Simulation summary

With r2SCAN, we obtain for an O atom (bonded to 3 In; 3.14 Å from the defect) at an O vacancy (charge +2; the missing O was bonded to 2 In, 1 Ga and 1 Zn; nearest metals Ga at 2.1 Å, In at 2.2 Å, In at 2.7 Å, Zn at 2.9 Å and Ga at 3.1 Å) in amorphous InGaZnO4 of low density (4.75 g/cm³) (remark: not checked against measurements; a learned potential made the glass; includes a lasting rearrangement of the glass; without the cell's charged background, about 0.2 eV higher per unit of positive charge; with the core hole its sign may differ) an initial-state ΔBE(O 1s) vs. the O mean in the defect-free film of -0.11 eV and a change in the atom's initial-state O 1s binding energy on introducing the defect of 0.45 eV.
Calculations on the reaction O-H* + SiMe2(NMe2)2 → O-SiMe2(NMe2)* + HNMe2 (first ligand exchange) on amorphous SiO2 with 4.1 OH per nm² (1.45 nm² cell) with r2SCAN+rVV10 (remark: this method missed its lab check on barriers; a higher saddle may lie on the way; one patch of a glass that a learned potential made; other bonds change too; the saddle covers only a later part of the step) yield an Eb,rev referenced to the adsorbed products of 1.07 eV and an overall activation energy, largest rise from any state to a later one, with desorption included of 0.87 eV.